Simulation summary

orthorhombic Th2AcLiN4 (Cmcm) / r²SCAN+SOC / valence spin splitting 0.00 meV / valence spin splitting coefficient α 0.00 eV Å / conduction spin splitting 0.00 meV / conduction spin splitting coefficient α 0.00 eV Å